DFT results

formula	system	theory	remark	Al-C bond length in the transition state (breaking bond) [Å]	imaginary frequency of the transition state (magnitude, rigid slab) [1/cm]	Bader charge on the adsorbate in the transition state (net) [e]	ZPE(TS) − ZPE(reactant state) [eV]
the reaction Al(CH3)ClI* → AlClI* + CH3* on Al/Cu-terminated θ-CuAl2(101)	-	rev-vdW-DF2	-	2.04	61	-0.14	-0.02
Al(CH₃)₃* → Al(CH₃)₂* + CH₃* on CH₃-precovered (8.6 nm⁻²) Al/Sc-terminated Al₃Sc(111)	1.16 nm² of surface per periodic cell	rev-vdW-DF2	the barrier may be too high, as the path starts above the reactants' lowest state	2.72	206	-0.61	0.00
reaction Al(Cp)* → Al* + (Cp)* on Al-terminated D023-ZrAl3(110)	-	rev-vdW-DF2	-	2.47	69	-0.56	-0.05
Al(CH₃)₂F(a) → Al(CH₃)F(a) + CH₃(a) on the rhodium (211) surface	-	rev-vdW-DF2	-	2.49	48	0.75	-0.01